Computed values

Q: What does PBEsol on HSE06 geometries give for a nearest-neighbor F_i–F_O pair in baddeleyite (zirconia) (charge +1, spin 1/2, on the O site with 3 Zr at a mean 2.09 Å, about C1 symmetry, nucleus: Zr with 6 O at 2.05 to 2.29 Å and 2 F at 2.25 to 2.30 Å, 2.29 Å from the atom with the most spin)?
A: The quadrupolar coupling constant of ⁹¹Zr is 31.4 MHz and the net unpaired spin inside the atomic Voronoi polyhedron is -0.007 electrons.

Q: What does HSE06 give for an O vacancy near the interface of Al2SiO5 on GaN(0001) (3.3 Å into the amorphous Al2SiO5 from interface 1, the Ga face, (0001), of GaN against Al2SiO5, at a site bonded to 2 Al + 1 Si) (remark: one site in one model; shallow levels aren't counted; includes a wider rearrangement of the stack; a lower structure may be missing)?
A: The equilibrium trap charge state with the Fermi level at Ev of GaN is 2 e and the equilibrium charge state with EF at the conduction band edge of GaN is 0.00 e.

Task: estimate the LC-ωPBE-D3(BJ)/SMD//B3LYP-D4 result for the aqueous cleavage of the Si-Si bond of Si(OH)2-Si on an edge of a ten-atom cage cut from silicon and capped with H, as on a (100) face (a cluster model of silicon) by OH⁻ with N(CH3)4⁺ (3 further explicit waters, etchant at 1 mol/L, its parts already together, associative path) (remark: this method missed its lab check; the change with temperature is unreliable).
Answer: log10 k (Eyring, per bond, k in s⁻¹, 80 °C, 1 M preassociated etchant) 4.2

Q: What does DD-r2SCAN give for the point defect B_Ge in alpha-quartz germanium dioxide (space group P3121, trigonal) (total magnetic moment 2 μB for q = +1 and 1 μB for q = 0, metastable configuration at q = 0) (remark: the same atoms are lower as another defect)?
A: The total mass-weighted distortion ΔQ (+1/0) is 4.82 amu^½ Å and the maximum atomic displacement between charge states +1 and 0 is 0.52 angstrom.

Task: estimate the r2SCAN molecular dynamics result for a recoil event initiated on the boron sublattice of boron nitride (space group F-43m, cubic) (PKA bonded to 4 N, 184-atom supercell, T = 0 K, recoil about 3° off [110] and 38° from the direction to a bonded neighbor, impact parameter 0.1 Å with the B atom 2.5 Å ahead).
Answer: maximum PKA displacement at a recoil energy of 29.7 eV 3.16 angstrom, maximum PKA displacement at a recoil energy of 32.6 eV 3.36 angstrom, maximum PKA displacement at a recoil energy of 35.7 eV 3.44 angstrom, maximum PKA displacement at a recoil energy of 42.8 eV 3.57 angstrom, maximum PKA displacement at a recoil energy of 51.4 eV 3.65 angstrom and maximum PKA displacement at a recoil energy of 61.6 eV 3.77 angstrom

Task: estimate the optB88-vdW//rev-vdW-DF2 result for the reaction TiCl4* → TiCl3* + Cl* on Al-terminated γ-TiAl(110) precovered with 6.6 C2H5 per nm² (periodic surface cell of 1.37 square nanometres) (remark: the same calculation in rev-vdW-DF2 missed its lab check on clean surfaces' barriers; the surface itself rearranges; the program warned about an electronic state; an adsorbed state may be short-lived; the saddle has no imaginary mode on a rigid slab; the layer rearranges into a higher form than its reference, and a lower one may exist; may include a further rebuilding of the surface).
Answer: ETS − EIS, with the adsorbed reactant as initial state 1.80 eV

Task: estimate the r2SCAN+rVV10 result for the etch step (*Ge)2(*GeF)GeF + H2O(g) → (*Ge)2(*GeF)Ge(OH) + HF(g) (H2O replacing F) on Ge(100)-(2×1), with one F on each dimer atom (1.28 nm² cell) (remark: not checked against measurements).
Answer: ΔE_ads prior to reaction (< 0 when bound) -0.76 eV, relative energy of the separated products (separated reactants = 0) 0.15 eV, adsorbed product complex energy with respect to the isolated reactants -0.52 eV and E_des of the gaseous product 0.66 eV

Task: estimate the r2SCAN result for the point defect Cl_i in titanium disilicide (space group Cmcm, orthorhombic) (ground-state configuration, 4 Si and 3 Ti around Cl, matrix Si forced out of lattice positions, Cl supplied by HCl with loss of H2) (remark: not checked against measurements).
Answer: energy of solution ΔE_sol (ZPE not included) 6.96 eV and heat of solution with zero-point correction 6.98 eV

Q: What does LAK on r2SCAN geometries give for an O atom (of a hydroxyl; neighbours Ga at 1.92 Å (which has 5 O), In at 2.21 Å (6 O); H at 0.968 Å; 0.97 Å from the defect) at interstitial H (charge -1; as a hydroxyl; nearest metals Ga at 2.4 Å, In at 2.8 Å, Zn at 2.9 Å, Zn at 3.0 Å and Ga at 3.6 Å) in amorphous InGaZnO_x (In/Ga/Zn molar ratio 3/2/1) (remark: such values missed their lab check; a learned potential made the glass; it may ionize in a larger cell; metals trap two of the electrons, and in HSE06 such forms are almost never as stable as charge +1; includes a lasting rearrangement of the glass; the sign means little, as η is near 1)?
A: The ¹⁷O NMR quadrupolar coupling parameter C_Q is 6.87 MHz and the EFG asymmetry parameter η is 0.96.

Task: estimate the ωB97M-V/SMD//B3LYP-D4 result for the GeH(SiH3)2-GeH3 SiGe cluster model with its Ge-Ge bond oxidized by peroxyacetic acid in aqueous solution (oxidation in a single elementary step, 1 molar etchant, 3 more waters included explicitly) (remark: this method missed its lab check; B3LYP-D4 and ωB97M-V disagree, so the saddle may be misplaced; probably too high, as this functional overestimates saddles with a long O-O bond; ωB97M-V's barriers for Ge and SiGe are far above those from measured etch rates).
Answer: gas-phase electronic term ΔE‡_gas of the Gibbs energy of activation at 25 °C 132.6 kJ/mol, solvation part of ΔG_act (continuum model, T = 25 °C) -25.7 kJ/mol, vibrational zero-point term in the activation Gibbs energy at T = 25 °C -3.6 kJ/mol, thermal enthalpy correction to ΔG‡ (excluding ZPE) at 25 °C 5.6 kJ/mol and entropic contribution (−TΔS‡) to the Gibbs free energy of activation at 25 °C 42.4 kJ/mol

Task: estimate the rev-vdW-DF2 result for the band of the bend of SiH bonded to three Mo (the lower in wavenumber of 2 such; one mode per cell) at the reacting site after the step SiH3(NiPr2) → SiH3* + NiPr2* on pristine Mo(110) (slab model with a cell area of 1.1 nm²) (remark: such values missed their lab check in r2SCAN+rVV10; the product may have lower forms).
Answer: harmonic vibrational frequency 473 1/cm

Q: What does HSE06 on r2SCAN geometries give for molybdenum-doped α-Ga2O3 (R-3c), 3.12% Ga-site substitution, 1.3×10²¹ cm⁻³ (without spin-orbit coupling, periodic arrangement of neutral dopant atoms, undoped bulk r2SCAN cell dimensions) (remark: not checked against measurements; other states lie between the host-like edges)?
A: The calculated doping-induced band gap change between the host-like band edges is 0.136 eV and the calculated energy gap between the highest occupied and lowest unoccupied bands of the doped cell on the k-point mesh is 1.894 eV.